Compound, Symmetry, System, Theory, Calculated band gap [eV]
CrCu8, I4/mmm, -, HSE06 hybrid DFT, 0.00
Zn2SnTeSe3, Cm, -, HISS+SOC, 1.25
AgZnInS3 (silver zinc indium sulfide), Cm, -, HSE06 hybrid DFT, 1.53
AgIn2PSe2, I-4m2, -, r2SCAN meta-GGA, 0.34
Na2SnBr4 (sodium tin bromide), Cmmm, -, DFT-LDA, 2.38
B3PAsSb, Cm, -1.6% uniaxial strain along [100], DD-RSH-CAM, 1.29
Ba2LuVO6, Fm-3m, -, HSE06 hybrid DFT, 2.89
Li3PSe4, P-43m, -, LAK, 2.49